With DFT (PBEsol), we obtain for Sb incorporated on the Bi sublattice (Sb(Bi)) in BiRhS in P2_13 (on 1 of 8 sublattice sites) a ΔE_sub of -0.45 eV.
With MS0, we obtain for Co incorporated on the Ru sublattice (Co(Ru)) in Ir3Ru in P6_3/mmc (on 1 of 6 sublattice sites) (remark: doubtful: it includes the strain energy of another functional's geometry) a ΔE_sub of 0.09 eV.
With r2SCAN meta-GGA, we obtain for As incorporated on the Bi sublattice (As(Bi)) (site 3 of 4) in Bi4MgO8 in P1 (on 1 of 8 sublattice sites) a ΔE_sub of -2.55 eV.
Calculations on Cr substituting for Ni in L10 NiPt in P4/mmm (1 in 16) with DFT (PBEsol) yield a ΔE_sub of -0.48 eV.
With DFT-LDA, we obtain for Pb incorporated on the Ag sublattice (Pb(Ag)) in Al6Ag in R-3m (on 1 of 4 sublattice sites) (remark: doubtful: it includes the strain energy of another functional's geometry) a ΔE_sub of 1.58 eV.
With PET-MAD-S 1.6 (machine-learned potential), we obtain for substitutional Zr (Zr(Pa)) in protactinium (Pa) in I4/mmm (on 1 of 32 sublattice sites) a ΔE_sub of -0.55 eV.
Calculations on Zn substituting for Ga (site 2 of 3) in HfRh4Ga3 in P4/mmm (1 in 12) with optB88-vdW (remark: doubtful: it includes the strain energy of another functional's geometry) yield a ΔE_sub of -0.03 eV.
Calculations on Cd incorporated on the Zn sublattice (Cd(Zn)) (site 2 of 2) in Zn3BeO4 in Pmn2_1 (on 1 of 12 sublattice sites) with HSE06 hybrid DFT (remark: doubtful: it includes the strain energy of another functional's geometry) yield a ΔE_sub of 1.42 eV.
With r2SCAN+rVV10, we obtain for Fe incorporated on the Ta sublattice (Fe(Ta)) in pyrochlore calcium pyrotantalate (on 1 of 8 sublattice sites) a ΔE_sub of 7.52 eV.
With N12, we obtain for Zr incorporated on the Sr sublattice (Zr(Sr)) in YSr4Se5 in I4/m (on 1 of 16 sublattice sites) a ΔE_sub of 2.32 eV.
With vdW-DF2, we obtain for Y incorporated on the Sc sublattice (Y(Sc)) in HfSc2N2 in R-3m (on 1 of 14 sublattice sites) (remark: doubtful: it includes the strain energy of another functional's geometry) a ΔE_sub of 0.50 eV.
Calculations on In incorporated on the W sublattice (In(W)) in tetragonal tungsten trioxide in P4/ncc (on 1 of 8 sublattice sites) with r2SCAN meta-GGA (remark: doubtful) yield a ΔE_sub of 9.37 eV.